| crystal | system | method | remark | result |
|---|---|---|---|---|
| a free-standing (001) film of 6 cation layers cut from polar orthorhombic (Pca21) HfO2 | polar axis c, 1×2 cell, with 2 × (OH⁻ added on the positive face and H⁺ added on the negative face), doped with 1 Zr for Hf per 52 Å² cell, dopants in the outermost cation layer at the polarization's positive face | r2SCAN+rVV10 | not checked against measurements; sensitive to the arrangement of H; the k-mesh can miss a band edge | ionization energy at the positive polar face 6.92 eV; ionization energy of the negative polar surface 5.82 eV; electron affinity E_vac − EC on the side with positive bound polarization charge 2.74 eV; electron affinity of the negative polar surface 1.64 eV; calculated Eg (counting any surface states) 4.18 eV |
| a free-standing (100) film of 6 cation layers cut from monoclinic (P21/c) HfO2 | with 4 H2O taken up on each face per 27 Å² cell | HSE06 on r2SCAN+rVV10 geometries | this method missed its lab check; some molecules are loosely bound and turn easily; sensitive to the arrangement of H; the k-mesh can miss a band edge | IP (bulk VBM, average of both sides) 8.54 eV |
| freestanding (100)-oriented antipolar Pbca ZrO2 thin film with a thickness of 6 cation layers | 1 O replaced with 1 NH per face per 27 Å² surface unit cell, indices based on a 10.1 × 5.3 × 5.1 Å unit cell | one-shot HSE06 on r2SCAN+rVV10 orbitals and geometries | this method missed its lab check; sensitive to the arrangement of H; the k-mesh can miss a band edge | IP (bulk VBM, average of both sides) 7.69 eV |